gaseous SbClBr2, name: dibromochloroantimony by G0W0@ωB97X-D3(BJ)//ωB97X-D3(BJ) -> binding energy of occupied level 1 (counted from the highest, with levels of like energy grouped) 10.2 eV
gaseous Mo(EtCp)(NO), name: (ethylcyclopentadienyl)(nitrosyl)molybdenum by G0W0@ωB97X-D3(BJ)//ωB97X-D3(BJ) (remark: not checked against measurements; a ground state's spin is unsure) -> binding energy of occupied level 1 (counted from the highest, with levels of like energy grouped) 6.5 eV, binding energy of occupied level 2 (counted from the highest, with levels of like energy grouped) 7.2 eV, binding energy of occupied level 3 (counted from the highest, with levels of like energy grouped) 7.6 eV, binding energy of occupied level 4 (counted from the highest, with levels of like energy grouped) 7.7 eV, binding energy of occupied level 5 (counted from the highest, with levels of like energy grouped) 7.9 eV, binding energy of occupied level 6 (counted from the highest, with levels of like energy grouped) 9.2 eV
gaseous VS2, name: vanadium disulfide by G0W0@ωB97X-D3(BJ)//ωB97X-D3(BJ) (remark: not checked against measurements) -> binding energy of occupied level 1 (counted from the highest, with levels of like energy grouped) 9.0 eV, binding energy of occupied level 2 (counted from the highest, with levels of like energy grouped) 9.2 eV, binding energy of occupied level 3 (counted from the highest, with levels of like energy grouped) 9.2 eV, binding energy of occupied level 4 (counted from the highest, with levels of like energy grouped) 9.8 eV, binding energy of occupied level 5 (counted from the highest, with levels of like energy grouped) 10.0 eV, binding energy of occupied level 6 (counted from the highest, with levels of like energy grouped) 10.2 eV
gaseous Ni(CO)(CNMe), name: carbonyl(methyl isocyanide)nickel by G0W0@ωB97X-D3(BJ)//ωB97X-D3(BJ) (remark: not checked against measurements) -> binding energy of occupied level 1 (counted from the highest, with levels of like energy grouped) 6.4 eV, binding energy of occupied level 2 (counted from the highest, with levels of like energy grouped) 6.4 eV, binding energy of occupied level 3 (counted from the highest, with levels of like energy grouped) 7.0 eV, binding energy of occupied level 4 (counted from the highest, with levels of like energy grouped) 13.2 eV, binding energy of occupied level 5 (counted from the highest, with levels of like energy grouped) 13.4 eV, binding energy of occupied level 6 (counted from the highest, with levels of like energy grouped) 15.0 eV
gaseous CoCp(CO), name: carbonyl(cyclopentadienyl)cobalt by G0W0@ωB97X-D3(BJ)//ωB97X-D3(BJ) (remark: not checked against measurements) -> binding energy of occupied level 1 (counted from the highest, with levels of like energy grouped) 7.6 eV, binding energy of occupied level 2 (counted from the highest, with levels of like energy grouped) 7.7 eV, binding energy of occupied level 3 (counted from the highest, with levels of like energy grouped) 7.9 eV, binding energy of occupied level 4 (counted from the highest, with levels of like energy grouped) 8.1 eV, binding energy of occupied level 5 (counted from the highest, with levels of like energy grouped) 8.3 eV, binding energy of occupied level 6 (counted from the highest, with levels of like energy grouped) 8.8 eV
gaseous Ga(vinyl), name: vinylgallium by G0W0@ωB97X-D3(BJ)//ωB97X-D3(BJ) -> binding energy of occupied level 1 (counted from the highest, with levels of like energy grouped) 8.1 eV
gaseous Te(NH2)(OtBu), name: amido(tert-butoxo)tellurium by G0W0@ωB97X-D3(BJ)//ωB97X-D3(BJ) -> binding energy of occupied level 1 (counted from the highest, with levels of like energy grouped) 7.9 eV
gaseous Ta(NMe2)2, name: bis(dimethylamido)tantalum by G0W0@ωB97X-D3(BJ)//ωB97X-D3(BJ) (remark: not checked against measurements) -> binding energy of occupied level 1 (counted from the highest, with levels of like energy grouped) 5.7 eV, binding energy of occupied level 2 (counted from the highest, with levels of like energy grouped) 6.0 eV, binding energy of occupied level 3 (counted from the highest, with levels of like energy grouped) 6.4 eV, binding energy of occupied level 4 (counted from the highest, with levels of like energy grouped) 8.5 eV, binding energy of occupied level 5 (counted from the highest, with levels of like energy grouped) 9.2 eV, binding energy of occupied level 6 (counted from the highest, with levels of like energy grouped) 11.5 eV
gaseous SbH2(OMe), name: dihydrido(methoxo)antimony by G0W0@ωB97X-D3(BJ)//ωB97X-D3(BJ) -> binding energy of occupied level 1 (counted from the highest, with levels of like energy grouped) 10.0 eV
gaseous GaCl2(hmds), name: (bis(trimethylsilyl)amido)dichlorogallium by G0W0@ωB97X-D3(BJ)//ωB97X-D3(BJ) -> binding energy of occupied level 1 (counted from the highest, with levels of like energy grouped) 9.4 eV
gaseous SnMe3I, name: iodotrimethyltin by G0W0@ωB97X-D3(BJ)//ωB97X-D3(BJ) -> binding energy of occupied level 1 (counted from the highest, with levels of like energy grouped) 9.3 eV
gaseous SnO(OH), name: hydroxooxotin by G0W0@ωB97X-D3(BJ)//ωB97X-D3(BJ) (remark: not checked against measurements) -> binding energy of occupied level 1 (counted from the highest, with levels of like energy grouped) 10.3 eV, binding energy of occupied level 2 (counted from the highest, with levels of like energy grouped) 10.5 eV, binding energy of occupied level 3 (counted from the highest, with levels of like energy grouped) 11.1 eV, binding energy of occupied level 4 (counted from the highest, with levels of like energy grouped) 11.7 eV, binding energy of occupied level 5 (counted from the highest, with levels of like energy grouped) 12.0 eV, binding energy of occupied level 6 (counted from the highest, with levels of like energy grouped) 12.1 eV
gaseous W(CO)5(NH3), name: amminepentacarbonyltungsten by G0W0@ωB97X-D3(BJ)//ωB97X-D3(BJ) (remark: not checked against measurements) -> binding energy of occupied level 1 (counted from the highest, with levels of like energy grouped) 7.4 eV, binding energy of occupied level 2 (counted from the highest, with levels of like energy grouped) 7.8 eV, binding energy of occupied level 3 (counted from the highest, with levels of like energy grouped) 13.1 eV, binding energy of occupied level 4 (counted from the highest, with levels of like energy grouped) 13.5 eV, binding energy of occupied level 5 (counted from the highest, with levels of like energy grouped) 14.4 eV, binding energy of occupied level 6 (counted from the highest, with levels of like energy grouped) 14.4 eV
gaseous SiCp, name: (cyclopentadienyl)silicon by G0W0@ωB97X-D3(BJ)//ωB97X-D3(BJ) (remark: not checked against measurements) -> binding energy of occupied level 1 (counted from the highest, with levels of like energy grouped) 6.0 eV, binding energy of occupied level 2 (counted from the highest, with levels of like energy grouped) 9.1 eV, binding energy of occupied level 3 (counted from the highest, with levels of like energy grouped) 9.5 eV, binding energy of occupied level 4 (counted from the highest, with levels of like energy grouped) 9.5 eV, binding energy of occupied level 5 (counted from the highest, with levels of like energy grouped) 9.7 eV, binding energy of occupied level 6 (counted from the highest, with levels of like energy grouped) 10.3 eV
gaseous MgH(tBu), name: (tert-butyl)hydridomagnesium by G0W0@ωB97X-D3(BJ)//ωB97X-D3(BJ) -> binding energy of occupied level 1 (counted from the highest, with levels of like energy grouped) 8.1 eV
gaseous WH5, name: tungsten pentahydride by G0W0@ωB97X-D3(BJ)//ωB97X-D3(BJ) (remark: not checked against measurements) -> binding energy of occupied level 1 (counted from the highest, with levels of like energy grouped) 8.7 eV, binding energy of occupied level 2 (counted from the highest, with levels of like energy grouped) 10.9 eV, binding energy of occupied level 3 (counted from the highest, with levels of like energy grouped) 11.6 eV, binding energy of occupied level 4 (counted from the highest, with levels of like energy grouped) 11.8 eV, binding energy of occupied level 5 (counted from the highest, with levels of like energy grouped) 12.2 eV, binding energy of occupied level 6 (counted from the highest, with levels of like energy grouped) 14.1 eV
gaseous IrOCl4, name: tetrachlorooxoiridium by G0W0@ωB97X-D3(BJ)//ωB97X-D3(BJ) (remark: not checked against measurements) -> binding energy of occupied level 1 (counted from the highest, with levels of like energy grouped) 10.6 eV, binding energy of occupied level 2 (counted from the highest, with levels of like energy grouped) 10.8 eV, binding energy of occupied level 3 (counted from the highest, with levels of like energy grouped) 11.2 eV, binding energy of occupied level 4 (counted from the highest, with levels of like energy grouped) 11.6 eV, binding energy of occupied level 5 (counted from the highest, with levels of like energy grouped) 11.7 eV, binding energy of occupied level 6 (counted from the highest, with levels of like energy grouped) 11.8 eV
gaseous Rh(OAc), name: (acetato)rhodium by G0W0@ωB97X-D3(BJ)//ωB97X-D3(BJ) (remark: not checked against measurements) -> binding energy of occupied level 1 (counted from the highest, with levels of like energy grouped) 8.7 eV, binding energy of occupied level 2 (counted from the highest, with levels of like energy grouped) 9.0 eV, binding energy of occupied level 3 (counted from the highest, with levels of like energy grouped) 9.6 eV, binding energy of occupied level 4 (counted from the highest, with levels of like energy grouped) 9.9 eV, binding energy of occupied level 5 (counted from the highest, with levels of like energy grouped) 10.3 eV, binding energy of occupied level 6 (counted from the highest, with levels of like energy grouped) 10.3 eV
gaseous Rh(MeCp)(C2H4), name: (ethylene)(methylcyclopentadienyl)rhodium by G0W0@ωB97X-D3(BJ)//ωB97X-D3(BJ) (remark: not checked against measurements) -> binding energy of occupied level 1 (counted from the highest, with levels of like energy grouped) 6.8 eV, binding energy of occupied level 2 (counted from the highest, with levels of like energy grouped) 7.7 eV, binding energy of occupied level 3 (counted from the highest, with levels of like energy grouped) 8.3 eV, binding energy of occupied level 4 (counted from the highest, with levels of like energy grouped) 8.5 eV, binding energy of occupied level 5 (counted from the highest, with levels of like energy grouped) 9.2 eV, binding energy of occupied level 6 (counted from the highest, with levels of like energy grouped) 10.1 eV
gaseous SiMe(OMe), name: methoxo(methyl)silicon by G0W0@ωB97X-D3(BJ)//ωB97X-D3(BJ) -> binding energy of occupied level 1 (counted from the highest, with levels of like energy grouped) 8.5 eV, binding energy of occupied level 2 (counted from the highest, with levels of like energy grouped) 11.5 eV, binding energy of occupied level 3 (counted from the highest, with levels of like energy grouped) 12.1 eV, binding energy of occupied level 4 (counted from the highest, with levels of like energy grouped) 13.2 eV, binding energy of occupied level 5 (counted from the highest, with levels of like energy grouped) 14.2 eV, binding energy of occupied level 6 (counted from the highest, with levels of like energy grouped) 15.7 eV
gaseous NF2Cl, name: chlorodifluoroamine by G0W0@ωB97X-D3(BJ)//ωB97X-D3(BJ) -> binding energy of occupied level 1 (counted from the highest, with levels of like energy grouped) 12.2 eV, binding energy of occupied level 2 (counted from the highest, with levels of like energy grouped) 13.2 eV, binding energy of occupied level 3 (counted from the highest, with levels of like energy grouped) 13.6 eV, binding energy of occupied level 4 (counted from the highest, with levels of like energy grouped) 15.9 eV, binding energy of occupied level 5 (counted from the highest, with levels of like energy grouped) 16.3 eV, binding energy of occupied level 6 (counted from the highest, with levels of like energy grouped) 16.7 eV
gaseous Ir(C4H6), name: (butadiene)iridium by G0W0@ωB97X-D3(BJ)//ωB97X-D3(BJ) (remark: not checked against measurements) -> binding energy of occupied level 1 (counted from the highest, with levels of like energy grouped) 6.4 eV, binding energy of occupied level 2 (counted from the highest, with levels of like energy grouped) 7.5 eV, binding energy of occupied level 3 (counted from the highest, with levels of like energy grouped) 7.7 eV, binding energy of occupied level 4 (counted from the highest, with levels of like energy grouped) 8.0 eV, binding energy of occupied level 5 (counted from the highest, with levels of like energy grouped) 8.2 eV, binding energy of occupied level 6 (counted from the highest, with levels of like energy grouped) 8.5 eV
gaseous GaH2(NiPr2), name: (diisopropylamido)dihydridogallium by G0W0@ωB97X-D3(BJ)//ωB97X-D3(BJ) -> binding energy of occupied level 1 (counted from the highest, with levels of like energy grouped) 8.2 eV
gaseous BrCN, name: cyanogen bromide by G0W0@ωB97X-D3(BJ)//ωB97X-D3(BJ) -> binding energy of occupied level 1 (counted from the highest, with levels of like energy grouped) 12.0 eV, binding energy of occupied level 2 (counted from the highest, with levels of like energy grouped) 13.9 eV, binding energy of occupied level 3 (counted from the highest, with levels of like energy grouped) 14.5 eV, binding energy of occupied level 4 (counted from the highest, with levels of like energy grouped) 18.2 eV
gaseous SnOI, name: iodooxotin by G0W0@ωB97X-D3(BJ)//ωB97X-D3(BJ) (remark: not checked against measurements) -> binding energy of occupied level 1 (counted from the highest, with levels of like energy grouped) 9.6 eV, binding energy of occupied level 2 (counted from the highest, with levels of like energy grouped) 9.7 eV, binding energy of occupied level 3 (counted from the highest, with levels of like energy grouped) 10.0 eV, binding energy of occupied level 4 (counted from the highest, with levels of like energy grouped) 10.1 eV, binding energy of occupied level 5 (counted from the highest, with levels of like energy grouped) 10.3 eV, binding energy of occupied level 6 (counted from the highest, with levels of like energy grouped) 11.3 eV
gaseous BCl3(NMe3), name: trichloro(trimethylamine)boron by G0W0@ωB97X-D3(BJ)//ωB97X-D3(BJ) -> binding energy of occupied level 1 (counted from the highest, with levels of like energy grouped) 10.4 eV, binding energy of occupied level 2 (counted from the highest, with levels of like energy grouped) 10.7 eV, binding energy of occupied level 3 (counted from the highest, with levels of like energy grouped) 11.4 eV, binding energy of occupied level 4 (counted from the highest, with levels of like energy grouped) 11.5 eV, binding energy of occupied level 5 (counted from the highest, with levels of like energy grouped) 13.5 eV, binding energy of occupied level 6 (counted from the highest, with levels of like energy grouped) 13.6 eV
gaseous InMePh, name: methyl(phenyl)indium by G0W0@ωB97X-D3(BJ)//ωB97X-D3(BJ) (remark: not checked against measurements) -> binding energy of occupied level 1 (counted from the highest, with levels of like energy grouped) 7.1 eV, binding energy of occupied level 2 (counted from the highest, with levels of like energy grouped) 8.9 eV, binding energy of occupied level 3 (counted from the highest, with levels of like energy grouped) 9.1 eV, binding energy of occupied level 4 (counted from the highest, with levels of like energy grouped) 9.5 eV, binding energy of occupied level 5 (counted from the highest, with levels of like energy grouped) 11.8 eV, binding energy of occupied level 6 (counted from the highest, with levels of like energy grouped) 12.0 eV
gaseous SiOCl(OH), name: chloro(hydroxo)oxosilicon by G0W0@ωB97X-D3(BJ)//ωB97X-D3(BJ) -> binding energy of occupied level 1 (counted from the highest, with levels of like energy grouped) 11.4 eV, binding energy of occupied level 2 (counted from the highest, with levels of like energy grouped) 11.7 eV, binding energy of occupied level 3 (counted from the highest, with levels of like energy grouped) 12.9 eV, binding energy of occupied level 4 (counted from the highest, with levels of like energy grouped) 13.5 eV, binding energy of occupied level 5 (counted from the highest, with levels of like energy grouped) 14.9 eV, binding energy of occupied level 6 (counted from the highest, with levels of like energy grouped) 15.7 eV
gaseous SiFClI, name: chlorofluoroiodosilyl radical by G0W0@ωB97X-D3(BJ)//ωB97X-D3(BJ) (remark: not checked against measurements) -> binding energy of occupied level 1 (counted from the highest, with levels of like energy grouped) 9.2 eV, binding energy of occupied level 2 (counted from the highest, with levels of like energy grouped) 10.6 eV, binding energy of occupied level 3 (counted from the highest, with levels of like energy grouped) 10.8 eV, binding energy of occupied level 4 (counted from the highest, with levels of like energy grouped) 12.4 eV, binding energy of occupied level 5 (counted from the highest, with levels of like energy grouped) 12.8 eV, binding energy of occupied level 6 (counted from the highest, with levels of like energy grouped) 13.1 eV
gaseous NbH, name: niobium monohydride by G0W0@ωB97X-D3(BJ)//ωB97X-D3(BJ) (remark: not checked against measurements) -> binding energy of occupied level 1 (counted from the highest, with levels of like energy grouped) 7.1 eV, binding energy of occupied level 2 (counted from the highest, with levels of like energy grouped) 7.5 eV, binding energy of occupied level 3 (counted from the highest, with levels of like energy grouped) 8.1 eV, binding energy of occupied level 4 (counted from the highest, with levels of like energy grouped) 9.5 eV, binding energy of occupied level 5 (counted from the highest, with levels of like energy grouped) 10.0 eV, binding energy of occupied level 6 (counted from the highest, with levels of like energy grouped) 38.4 eV